Simulation summary

monoclinic Zr4InN [P2/m, monoclinic] | DFT-r2SCAN | density 6.98 g/cm³ | energy above competing phases 89 meV/atom | cohesive energy 5.79 eV/atom | states at Fermi level 0.56 per eV per atom
hexagonal Ag5Ga [P-62m, hexagonal] | DFT-r2SCAN | density 9.90 g/cm³ | cohesive energy 2.86 eV/atom | states at Fermi level 0.237 per eV per atom
tetragonal Ce4NiSb4 [I-42m, tetragonal] | DFT (LDA) | density 7.53 g/cm³ | energy above competing phases 15 meV/atom | states at Fermi level 2.76 per eV per atom
triclinic BiReO5 [P-1, triclinic] | r2SCAN+rVV10 | density 6.79 g/cm³ | cohesive energy 5.13 eV/atom
Sr3NiCu2 [Cmcm] | DFT-r2SCAN | density 4.08 g/cm³ | energy above competing phases 12 meV/atom | cohesive energy 3.02 eV/atom | states at Fermi level 0.67 per eV per atom
monoclinic VO(AsO4)·2H2O [Pc, monoclinic] | r2SCAN+D4 | density 2.71 g/cm³ | energy above competing phases 5 meV/atom
rhombohedral Ca2TbAu2As2 [R-3m, rhombohedral] | DFT-r2SCAN | density 7.20 g/cm³ | energy above competing phases 163 meV/atom | states at Fermi level 0.31 per eV per atom
monoclinic Ca12SiC23 [Pm, monoclinic] | r2SCANh | density 2.18 g/cm³ | energy above competing phases 166 meV/atom
triclinic Mn8Fe8Si15 [P1, triclinic], treated as non-magnetic | DFT-r2SCAN | density 6.31 g/cm³ | cohesive energy 4.42 eV/atom | states at Fermi level 0.915 per eV per atom
hexagonal Ba4Ca8H21F3 [P-62m, hexagonal] | DFT-r2SCAN | density 3.06 g/cm³ | energy above competing phases 60 meV/atom | cohesive energy 3.17 eV/atom
monoclinic Ca5Mn2N6 [Pm, monoclinic] | DFT-r2SCAN | density 3.00 g/cm³ | energy above competing phases 142 meV/atom | cohesive energy 4.38 eV/atom
rhombohedral LaGaO3 | DFT-r2SCAN | density 7.23 g/cm³ | energy above competing phases -15 meV/atom | cohesive energy 6.02 eV/atom; vs experiment: LaGaO3 (perovskite, Pnma): density = 7.208 g/cm³ (from unit-cell volume)
monoclinic Ca2Ru2Al2B [C2/m, monoclinic] | DFT-r2SCAN | density 4.27 g/cm³ | energy above competing phases 114 meV/atom | cohesive energy 4.69 eV/atom | states at Fermi level 0.39 per eV per atom
orthorhombic BaTbCuSeS2 [Pnma, orthorhombic] | DFT-HSE06 | density 5.78 g/cm³ | energy above competing phases -3 meV/atom
monoclinic MnPdHg [P2_1/m, monoclinic] | DFT-r2SCAN | density 11.21 g/cm³ | cohesive energy 2.81 eV/atom | states at Fermi level 0.335 per eV per atom
KLiAgSbS4 [I-4] | r2SCAN+rVV10 | density 3.49 g/cm³ | energy above competing phases 5 meV/atom | cohesive energy 3.36 eV/atom
cubic Ba2RuH6 [Fm-3m, cubic] | r2SCAN+rVV10 | density 4.98 g/cm³ | energy above competing phases -185 meV/atom | cohesive energy 3.47 eV/atom
monoclinic BiAl(AsO3)(BO3) [P2_1, monoclinic] | DFT-r2SCAN | density 4.87 g/cm³ | energy above competing phases 44 meV/atom | cohesive energy 5.31 eV/atom
trigonal KZr2NiIr3PdAl2SbAs [P3m1, trigonal] | DFT-r2SCAN | density 8.92 g/cm³ | cohesive energy 5.42 eV/atom | states at Fermi level 0.327 per eV per atom
hexagonal CoCrO4 [P622, hexagonal] | r2SCAN+U+rVV10 | density 2.16 g/cm³ | energy above competing phases 135 meV/atom; vs experiment: CoCrO4 (phase not stated): density = 4 g/cm³ (298 K)
cubic La7Hf [Fm-3m, cubic] | DFT (LDA) | density 7.95 g/cm³ | energy above competing phases 105 meV/atom | states at Fermi level 1.75 per eV per atom
Ba2HfTiO6 [Fm-3m] | DFT-r2SCAN | density 7.29 g/cm³ | energy above competing phases 5 meV/atom | cohesive energy 6.74 eV/atom
rhombohedral CaBi2Te4 [R-3m, rhombohedral], treated as non-magnetic | r2SCAN+rVV10 | density 6.65 g/cm³ | cohesive energy 3.17 eV/atom
monoclinic InSn3Bi [P2_1/m, monoclinic] | r2SCAN+rVV10 | density 7.84 g/cm³ | energy above competing phases 130 meV/atom | cohesive energy 3.00 eV/atom | states at Fermi level 0.46 per eV per atom
monoclinic UZr3C4 [P2/c, monoclinic] | DFT-r2SCAN | density 8.51 g/cm³ | energy above competing phases -1 meV/atom | cohesive energy 7.46 eV/atom | states at Fermi level 0.42 per eV per atom
monoclinic TiV9O25 [P2_1/m, monoclinic] | r2SCAN+U | density 3.45 g/cm³ | energy above competing phases 60 meV/atom
orthorhombic Pt2Cu3Be12Ge [Imm2, orthorhombic] | DFT-r2SCAN | density 7.40 g/cm³ | energy above competing phases 81 meV/atom | cohesive energy 4.30 eV/atom | states at Fermi level 0.15 per eV per atom
triclinic Hf3N4 [P-1, triclinic] | DFT-PBEsol | density 10.83 g/cm³ | energy above competing phases 81 meV/atom; vs experiment: Hf3N4 (cubic (c-Hf3N4), I-43d): density = 13.06 g/cm³
tetragonal MgCd4O5 [I4/mmm, tetragonal] | r2SCAN+rVV10 | density 7.47 g/cm³ | energy above competing phases 62 meV/atom | cohesive energy 3.73 eV/atom
orthorhombic LiCaN [Pnma, orthorhombic] | DFT-r2SCAN | density 2.39 g/cm³ | energy above competing phases -38 meV/atom | cohesive energy 3.59 eV/atom
monoclinic SrPr2Sc2O7 [P2_1, monoclinic] | r2SCAN+rVV10 | density 5.66 g/cm³ | energy above competing phases 23 meV/atom
AlCl2 [Pnna] | r2SCAN+rVV10 | density 1.98 g/cm³ | energy above competing phases 276 meV/atom | cohesive energy 3.50 eV/atom